Compound & Case & Functional & Remark & Result \\
\hline
reaction ZrCl* + H* → Zr* + HCl* on Al-terminated D023-ZrAl3(110) & - & harmonic transition-state theory on optB88-vdW//rev-vdW-DF2 & the same calculation in rev-vdW-DF2 missed its lab check on barriers; a lower minimum lies just before the saddle; no saddle was found on the path & log10(k$_{f}$/s⁻¹) at 200 °C, per site at unit coverages -14.5; log10(k$_{f}$/s⁻¹) at 300 °C, per site at unit coverages -9.4; log10(k$_{f}$/s⁻¹) at 400 °C, per site at unit coverages -5.8 \\
β-Si3N4(0001) with 6.0 NH2 and 6.0 NH per nm² & band of the N-H stretch of weakly hydrogen-bonded NH bonded to Hf and Si (one mode per cell) at the reacting site before the step N-Hf(NH2)(NEtMe)2* + NH3 → N-Hf(NH2)2(NEtMe)* + HNEtMe (earlier: Hf(NEtMe)4 binds at N-H and loses NEtMe as HNEtMe, then NH3 replaces the grafted group's NEtMe with NH2, releasing HNEtMe), 1.5 nm² cell & r2SCAN+rVV10 & such values missed their lab check in r2SCAN+rVV10 & ω$_{harm}$ 3521 cm⁻¹; harmonic frequency ω of the deuterated analog (D for H) 2573 cm⁻¹ \\
amorphous InGaZnO_x (In/Ga/Zn molar ratio 1/3/6) & O atom (bonded to 3 Zn at 1.83 to 1.95 Å), undefected host, quenched structure no. 8 & r²SCAN & such values missed their lab check; a learned potential made the glass & ¹⁷O QCC (C_Q) 5.22 MHz; asymmetry parameter of the nuclear quadrupole interaction 0.28 \\
Ar at the bcc Mo Σ13 (431)[$\bar{1}$11] symmetric tilt boundary & solute concentration at the boundary of 1 atom/1.01 nm² & RPBE & only its sign in r2SCAN was checked against measurements & Rice-Wang ΔW$_{sep}$ per solute, most favorable free-surface site on either side of the fracture (< 0 embrittling) -6.70 eV \\
BP (F-43m) with Se on 1.56% of the P sites (6.7×10²⁰ cm⁻³) & periodic array of neutral dopants, at the undoped r2SCAN lattice, no spin-orbit coupling & r²SCAN & not checked against measurements & Fermi level relative to the conduction band minimum in the rigid-band model of the undoped host with the same number of electrons 0.193 eV; D(E$_{F}$) for rigid bands of the pure host at matched electron density 5.2e+21 per eV per cm³ \\
amorphous Ga-Zn-O with Ga:Zn = 1:1 & O atom (bonded to 2 Ga and 1 Zn; 2.98 Å from the defect) at interstitial H (charge -1; as a hydroxyl; nearest metals Zn at 2.2 Å, Ga at 2.5 Å, Zn at 2.5 Å, Zn at 2.7 Å and Ga at 3.0 Å) & LAK on r2SCAN geometries & such values missed their lab check; a learned potential made the glass; metals trap two of the electrons & ¹⁷O QCC (C_Q) -4.60 MHz \\
elementary step Rh(acac)3* → Rh(acac)2* + acac* on Rh(111) with 0.6 acac nm⁻² preadsorbed & 1.57 nm² cell, acac: acetylacetonate & optB88-vdW//rev-vdW-DF2 & the same calculation in rev-vdW-DF2 missed its lab check on clean surfaces' barriers; an earlier saddle may be higher & activation energy from the adsorbed reactant 1.63 eV \\
amorphous Ta$_{50}$C$_{25}$N$_{25}$ with one added Mo atom & starting positions at the largest voids, after relaxation, mean over sites & RPBE on r2SCAN geometries & the same calculation in r2SCAN missed its lab check; a learned potential made the glass; an estimate, as the glass settled further at some sites; the glass settled further at some sites; single hops understate the barrier to diffusion & solution energy at the saddle point of the lowest-barrier hop, relative to bulk Mo 2.57 eV \\